| crystal | space group | system | method | volume per atom [Å3/atom] |
|---|---|---|---|---|
| V2MnCoAs2 | R3m | -1.5% biaxial strain in the (11-20) plane | PBE+U | 13.9 |